First-principles data

Compound & System & Theory & Remark & Result \\
\hline
Si vacancy with added H near the interface of SiO2 on Si(001) (model 2) & 2.7 Å into the Si from interface 1 & r²SCAN & one site in one model; includes a wider rearrangement of the stack; not checked against measurements & E(products) − E(reactants) for passivation by atom exchange with molecular H$_{2}$, with ε$_{F}$ at silicon midgap -0.65 eV \\
nitrogen substituting for oxygen together with added hydrogen near the amorphous HfO$_{2}$/amorphous In$_{3}$GaZn$_{2}$O$_{8}$ interface & 0.5 Å into the amorphous In3GaZn2O8 from interface 1 & HISS & one site in one model; includes a wider rearrangement of the stack; the passivant doesn't stay bonded at the defect; not checked against measurements & energy of reaction for passivation, atoms referenced to H$_{2}$ molecules, Fermi energy at midgap of a-In$_{3}$GaZn$_{2}$O$_{8}$ (negative = exothermic) -1.25 eV \\
V_GaH_3 near the interface of amorphous SiO$_{2}$ on amorphous InGaZnO$_{4}$ & 2.6 Å into the amorphous InGaZnO4 from interface 1 & r²SCAN & one site in one model; includes a wider rearrangement of the stack; not checked against measurements & energy of reaction for passivation, atoms referenced to H$_{2}$ molecules, Fermi energy at midgap of a-InGaZnO$_{4}$ (negative = exothermic) -6.59 eV \\
Al on Ga's site with added H near the interface of amorphous Al2O3 on β-Ga2O3(-201) & 7.0 Å into the β-Ga2O3 from interface 1 & HISS & one site in one model; its depth differs with its charge; not checked against measurements & passivation reaction energy (negative if exothermic) exchanging atoms with H2 molecules (Fermi level at mid-gap of β-Ga2O3) -1.03 eV \\
V_O + H near the interface of o-Hf$_{0.5}$Zr$_{0.5}$O$_{2}$(100) on amorphous SiO$_{2}$ & 1.8 Å into the orthorhombic Hf0.5Zr0.5O2 from interface 2 & HISS & one site in one model; the passivant doesn't stay bonded at the defect; its depth differs with its charge; not checked against measurements & passivation reaction energy with H$_{2}$ molecules as atom reservoir (exothermic if negative), Fermi level at midgap of orthorhombic Hf$_{0.5}$Zr$_{0.5}$O$_{2}$ -1.16 eV \\
nitrogen substituting for oxygen together with added hydrogen near the amorphous Al$_{2}$O$_{3}$/amorphous InGaZn$_{4}$O$_{7}$ interface & 6.4 Å into the amorphous InGaZn4O7 from interface 1 & HSE & one site in one model; a nearby site is lower; a lower state of another sort isn't counted; includes a wider rearrangement of the stack; not checked against measurements & energy of reaction for passivation, atoms referenced to H$_{2}$ molecules, Fermi energy at midgap of a-InGaZn$_{4}$O$_{7}$ (negative = exothermic) -1.37 eV \\
H-decorated V_P near the In-terminated interface of Al$_{2}$O$_{3}$ on InP(001) & 2.0 Å into the InP from interface 1, the upper cation-terminated (001) face of InP against Al2O3 & HISS & one site in one model; includes a wider rearrangement of the stack; the passivant doesn't stay bonded at the defect; its depth differs with its charge; not checked against measurements & passivation reaction energy relative to H$_{2}$ molecules, with the Fermi level at InP midgap (negative if exothermic) 0.28 eV \\